Calculated properties

At the MACE-MPA-0 (machine-learned potential) level, C4NbTi3 in R-3m (under biaxial strain of -2% in the (0001) plane) shows a V/N of 10 A^3/atom.